{"formula": "Cs2HgS", "sg": "R3m", "xc": "hybrid DFT (HSE06)", "calculated smallest direct band-gap energy Eg,dir [eV]": 2.42}
{"formula": "TlTaBr6Cl2", "sg": "P-1", "xc": "r2SCAN, of the electrons alone, at long wavelengths", "optical anisotropy Δn": 0.525, "n": 2.214}
{"formula": "O9 Y2 Zr3", "sg": "P-1", "xc": "DFT (r2SCAN)", "mass per unit volume [g cm⁻³]": 5.66, "E_compound − E_competing phases [meV atom⁻¹]": 7, "E_coh per atom [eV atom⁻¹]": 7.45}
{"formula": "H2 Pt4 Si1", "sg": "I4/mmm", "xc": "DFT (r2SCAN)", "net spin moment [μB/atom]": 0.00}
{"formula": "K2 P2 Sn1", "sg": "Ibam", "xc": "optB88-vdW", "enthalpy of formation [eV atom⁻¹]": -0.44}
{"formula": "Cr1 Mg1 N2", "sg": "R-3m", "xc": "DFT (r2SCAN)", "net spin moment [μB/atom]": 0.50}
{"formula": "I2 Nb1 O1", "sg": "C2", "xc": "rev-vdW-DF2", "mass per unit volume [g cm⁻³]": 5.56, "E_compound − E_competing phases [meV atom⁻¹]": -35}
{"formula": "Mg3N", "sg": "P63/mmc", "xc": "DFT-PBE", "enthalpy of formation [eV atom⁻¹]": -0.37}
{"formula": "B2 Mg2 Ru1 Tc1", "sg": "F222", "xc": "DFT (r2SCAN)", "mass per unit volume [g cm⁻³]": 5.62, "E_compound − E_competing phases [meV atom⁻¹]": 143, "E_coh per atom [eV atom⁻¹]": 4.90, "electronic DOS g(EF) [per eV per atom]": 0.32}
{"formula": "Cl1 Nb1 O2", "sg": "Ama2", "xc": "DFT (r2SCAN)", "electronic dielectric constant": 4.13}
{"formula": "Br1 Sc1 Te1", "sg": "Pmmn", "xc": "r2SCAN, averaged at 300 K", "avg. mh* [m_e]": 0.40}
{"formula": "TiGeO4", "sg": "Pmmm", "xc": "DFT (r2SCAN)", "net spin moment [μB/atom]": 0.00}
{"formula": "Co1 F4 Li1", "sg": "Cmmm", "xc": "DFT-PBEsol", "net spin moment [μB/atom]": 0.00}
{"formula": "α-HfNI", "xc": "rev-vdW-DF2", "enthalpy of formation [eV atom⁻¹]": -1.52}
{"formula": "Sr2RuH6", "sg": "Fm-3m", "xc": "DFT (r2SCAN)", "net spin moment [μB/atom]": 0.00}
{"formula": "Ga2 I1 La2", "sg": "P-6m2", "xc": "DFT (r2SCAN)", "min ω_opt(Γ) [1/cm]": -18, "highest Γ-point phonon frequency without LO–TO splitting [1/cm]": 257}
{"formula": "Ir1 Se1 Sn1", "sg": "P21/c", "xc": "DFT (r2SCAN)", "mass per unit volume [g cm⁻³]": 10.59, "E_compound − E_competing phases [meV atom⁻¹]": 11, "E_coh per atom [eV atom⁻¹]": 4.74}
{"formula": "VFeSb", "sg": "F-43m", "xc": "DFT (r2SCAN)", "largest site-resolved magnetic moment [Bohr magnetons]": 1.84, "saturation magnetization [T]": 0.00, "absolute DOS spin polarization at EF [%]": 97}
{"formula": "Ag1 Pd2 Ra2", "sg": "Immm", "xc": "r2SCAN+rVV10", "net spin moment [μB/atom]": 0.00}
{"formula": "Na18 O8 Pd1", "sg": "P-31m", "xc": "DFT (r2SCAN)", "enthalpy of formation [eV atom⁻¹]": -1.15}
{"formula": "Ca1 Pt1 Sn1", "sg": "Pnma", "case": "element: Sn", "xc": "PBEsol, harmonic", "DFT-PBEsol per-axis ⟨u²⟩^(1/2) of Sn at T = 298 K [Å]": 0.088}
{"formula": "Tl2HgS2", "sg": "Pbca", "xc": "DFT (r2SCAN)", "calculated VBM–CBM gap [eV]": 1.40}
{"formula": "Bi4 O13 Re2", "sg": "P-1", "xc": "a learned potential, harmonic, on a structure that the potential relaxed and DFT didn't", "lowest Γ-point optical phonon frequency from a machine-learned potential (negative if imaginary) [1/cm]": 34, "highest Γ-point phonon frequency without LO-TO splitting (machine-learning potential) [1/cm]": 997, "minimum phonon frequency over cell-doubling q-points with a machine-learned interatomic potential (negative values denote imaginary frequencies) [1/cm]": 15, "largest imaginary phonon frequency from a machine-learning potential (given as negative, 0 if none) [1/cm]": 0, "highest phonon wavenumber calculated with a machine-learning force field [1/cm]": 998, "average phonon frequency from a machine-learning interatomic potential [1/cm]": 333}
{"formula": "Cs2TiMo3O12", "sg": "R3", "xc": "BEEF-vdW", "enthalpy of formation [eV atom⁻¹]": -2.24}